{"compound": "amorphous InGaZnO4", "system": "O atom (bonded to 1 In, 1 Ga and 2 Zn; 2.79 Å from the defect) at an O vacancy holding one H (charge +1; as H on metal; the missing O was bonded to 1 In and 2 Ga; nearest metals Ga at 1.9 Å, Ga at 2.1 Å, In at 2.3 Å, Zn at 2.8 Å and Zn at 3.1 Å)", "method": "DFT (r2SCAN)", "remark": "not checked against measurements; a learned potential made the glass; includes a lasting rearrangement of the glass; without the cell's charged background, about 0.2 eV higher per unit of positive charge; with the core hole its sign may differ", "initial-state contribution to the O 1s binding energy shift from the average over O atoms in the defect-free film [eV]": 0.25, "initial-state O 1s core-level binding energy shift relative to the same atom in the defect-free structure [eV]": -0.13}